1. wurtzite aluminum nitride (#186), As substituting for N (As_N), charge +2, spin 1, about Cs symmetry, nucleus: Al with 4 N at 1.85 to 2.15 Å, 1 As at 2.49 Å and 3 Al at 2.62 Å, 2.49 Å from the atom with the most spin: r2SCAN on HSE06 geometries quadrupole coupling eQVzz/h of ²⁷Al 15.1 MHz, net spin on the atom (in its Voronoi cell) 0.039 electrons
2. alpha-Al2O3 (R-3c), interstitial Cu, charge +2, spin 1/2, about Ci symmetry, nucleus: Al with 6 O at 1.81 to 2.07 Å, 2.83 Å from the atom with the most spin, mean of 2 alike: r2SCAN on HSE06 geometries quadrupole coupling eQVzz/h of ²⁷Al -2.40 MHz, net spin on the atom (in its Voronoi cell) -0.001 electrons